At the WC level, VHfCa2N4 (P2/m) (on the lattice of Ca2HfTaN4) shows a net magnetization of 0.1 Bohr magnetons per atom.